Computed values

Formula, Space group, System, Theory, Remark, Result
clean GaN(101̄0), -, "surface Ga atom (bonded to 3 N, and to O of the adsorbate; level with the adsorbate-free surface's top heavy atom; Ga-N 1.87 to 1.95 Å, Ga-adsorbate O 2.16 Å) beside intact adsorbed CO2, coverage 1.01 per nm²", r2SCAN on r2SCAN+rVV10 geometries, -, "net Bader charge of the gallium atom in the ground state 1.66 e; final-state partial charge on Ga from Bader analysis, including the charge of the core hole 1.94 e"
TiSi₂, Fddd, "C54 structure, axes b < a < c, in compression along [100], other stresses relaxed", DFT (PBEsol), -, σ_true (compression positive) at compressive strain ε = 0.8% 2.76 GPa; σ_true (compression positive) at compressive strain ε = 2% 7.25 GPa; σ_true (compression positive) at compressive strain ε = 4% 15.8 GPa; σ_true (compression positive) at compressive strain ε = 6% 25.8 GPa; σ_true (compression positive) at compressive strain ε = 8% 36.9 GPa; σ_true (compression positive) at compressive strain ε = 10% 49.5 GPa
H-covered Ge(001)-2×1, -, "reaction BCl3(g) + H* → BCl2* + HCl(g) (exchange with a surface group; the two bonds swap partners) at a surface Sn atom next to Ge, 2.56 nm² cell", HSE06-D3(BJ)//r2SCAN+rVV10, not checked against measurements, "adsorption energy of the reactant before it reacts (negative values mean binding) -0.54 eV; energy change on going from the separated reactants to the separated products 0.46 eV; E_rxn with the gaseous product still adsorbed, relative to the separated reactants 0.20 eV; ΔE_des of the gaseous product 0.26 eV"
"a free-standing (10-10) film of 9 cation layers cut from α (corundum, R-3c) Ga2O3", -, "indexed on a 5.0 × 5.0 × 13.4 Å cell, bare", one-shot HSE06 on r2SCAN+rVV10 orbitals and geometries, this method missed its lab check; the k-mesh can miss a band edge, IE from the bulk valence band edge (two-face mean) 8.59 eV